[DFT-r2SCAN] hexagonal TiCuPt (P6₃/mmc, No. 194), on the lattice of TiIrPt: mean distance to the closest neighbouring atom = 2.585 Å, average Cu-site bond length (14 nearest neighbors) = 2.841 Å
[DFT-PBEsol] CsCl-type cobalt monosilicide (Pm3̄m, No. 221), +1% uniaxial strain along [001], other dimensions held: mean distance to the closest neighbouring atom = 2.393 Å, shortest Si–neighbor distance in the first coordination shell = 2.393 Å, distance from silicon to the furthest atom in its first coordination sphere = 2.393 Å
[DFT-r2SCAN] HfNbMo2 (Pm), on the lattice of TiNbMo2: mean distance to the closest neighbouring atom = 2.691 Å, average Hf-site bond length (14 nearest neighbors) = 2.955 Å
[DFT-r2SCAN] rhombohedral Ca₄As₂BrI (R3̄m, No. 166), +3% shear strain between [11-20] and [1-100]: mean distance to the closest neighbouring atom = 2.984 Å, shortest I–neighbor distance in the first coordination shell = 3.375 Å, distance from iodine to the furthest atom in its first coordination sphere = 3.425 Å
[DFT-r2SCAN] rhombohedral NaAu₂AlF₆ (R3̄, No. 148), on the lattice of NaAg2AlF6: mean distance to the closest neighbouring atom = 1.970 Å, average Au-site bond length (3 nearest neighbors) = 2.393 Å
[rVV10] triclinic NiTeSe₄ (P1̄, No. 2), on the lattice of PtTeSe4: mean distance to the closest neighbouring atom = 2.551 Å, average Ni-site bond length (6 nearest neighbors) = 2.501 Å
[DFT-r2SCAN] orthorhombic CaAgGa₂Si (Imm2, No. 44), on the lattice of CaCuGa2Si (remark: doubtful: two programs disagree under PBEsol): mean distance to the closest neighbouring atom = 2.553 Å
[DFT-HSE06] orthorhombic barium hexafluorotitanate (BaTiF₆) (Cmme, No. 67), on the lattice of BaZrF6: mean distance to the closest neighbouring atom = 2.057 Å, average Ti-site bond length (8 nearest neighbors) = 2.055 Å
[DFT-r2SCAN] tetragonal zinc germanate (Zn₂GeO₄) (I4̄2d, No. 122), on the lattice of Zn2SiO4: mean distance to the closest neighbouring atom = 1.801 Å, average Ge-site bond length (4 nearest neighbors) = 1.748 Å
[DFT-r2SCAN] Sc3MgO (Pm-3m), on the lattice of Sc3ZnO: mean distance to the closest neighbouring atom = 2.353 Å, average Mg-site bond length (12 nearest neighbors) = 3.073 Å
[r2SCAN+rVV10] monoclinic CaFe₂I₆ (C2/m, No. 12), on the lattice of PbFe2I6: mean distance to the closest neighbouring atom = 2.865 Å, average Ca-site bond length (6 nearest neighbors) = 3.110 Å
[DFT-r2SCAN] tetragonal Nb₂Ge₃ (I4/mmm, No. 139), on the lattice of W2Ge3: mean distance to the closest neighbouring atom = 2.701 Å, average Nb-site bond length (14 nearest neighbors) = 2.890 Å
[DFT-r2SCAN] cubic Ba₂CaSeO₆ (Fm3̄m, No. 225), on the lattice of Ba2SrSeO6: mean distance to the closest neighbouring atom = 2.117 Å, average Ca-site bond length (6 nearest neighbors) = 2.350 Å
[r2SCAN+D3(BJ)] trigonal InGa₃Te₃Se (P3m1, No. 156), +1.5% biaxial strain in the (0001) plane, other dimensions held: mean distance to the closest neighbouring atom = 2.601 Å, shortest Se–neighbor distance in the first coordination shell = 2.668 Å, distance from selenium to the furthest atom in its first coordination sphere = 2.668 Å
[DFT-PBEsol] tetragonal dimanganese arsenide (Mn₂As) (P4/nmm, No. 129), on the lattice of Mn2Sb: mean distance to the closest neighbouring atom = 2.525 Å, average As-site bond length (9 nearest neighbors) = 2.628 Å
[DFT-r2SCAN] K3RbBr4 (Cmmm), on the lattice of K3RbCl4: mean distance to the closest neighbouring atom = 3.159 Å, average Br-site bond length (6 nearest neighbors) = 3.189 Å